Calculated properties

Task: estimate the TM result for ScIn₃S₆ (space group No. 148) (remark: doubtful: it includes the strain energy of another functional's geometry).
Answer: relative energy vs. R3 ordering -8.950 meV atom⁻¹